PBEsol+DMFT run on rutile chromium(IV) oxide in P4_2/mnm (remark: not the ground state) finished: largest long-lived d-shell local moment in the paramagnetic state = 1.918 μ_B, largest instantaneous d-electron local moment = 2.358 μ_B